First-principles data

The (011) surface of In3SbSe3 (Pnma) was studied in r2SCAN+rVV10, where its E_surf equals 0.6 J m-2.
Within r²SCAN, the Au6InPd(116) surface (I4/mmm, no. 139) is found to have an E_surf of 0.9 J m-2.